Simulation summary

## monoclinic HfO2 (P21/c), (Mg_Hf + Cu_i) complex, charge 0, spin 1/2, about C1 symmetry, nucleus: Cu with 4 O at 1.90 to 1.95 Å, 1 Mg at 2.46 Å and 1 Hf at 2.65 Å, part of the defect and with the most spin
HSE06 results
remark: transition-metal guests' couplings missed their lab check; much of the isotropic part may be the PAW potential's error; the orbital term is left out, and may be large
isotropic hyperfine coupling constant a_iso for ⁶³Cu: -350 MHz

## B4 ZnO, (Cu_Zn + N_O) complex, charge +3, spin 1/2, about Cs symmetry, nucleus: Cu with 2 O at 1.81 Å and 1 N at 1.88 Å, part of the defect, 1.88 Å from the atom with the most spin
DD-PBE0 on HSE06 geometries results
remark: transition-metal guests' couplings missed their lab check; may be spin-contaminated; much of the isotropic part may be the PAW potential's error; the orbital term is left out, and may be large
isotropic hyperfine coupling constant a_iso for ⁶³Cu: 31.0 MHz

## 3C-SiC (F-43m), Cu on Si's site, 3C polytype, charge 0, spin 3/2, about Td symmetry, nucleus: Cu with 4 C at 2.01 Å, part of the defect and with the most spin
r2SCAN on HSE06 geometries results
remark: transition-metal guests' couplings missed their lab check; much of the isotropic part may be the PAW potential's error; the orbital term is left out, and may be large
isotropic hyperfine coupling constant a_iso for ⁶³Cu: -135 MHz

## alpha-Al2O3, (Mg_Al + Cu_i) complex, charge -1, spin 1/2, about C3 symmetry, nucleus: Cu with 2 Al at 2.12 to 2.35 Å and 6 O at 2.14 to 2.18 Å, part of the defect, 2.12 Å from the atom with the most spin
HSE06 results
remark: transition-metal guests' couplings missed their lab check; this charge is never the stable one
isotropic hyperfine coupling constant a_iso for ⁶³Cu: 2248 MHz
⁶³Cu anisotropic hyperfine constant b (A∥ = a + 2b): 79.4 MHz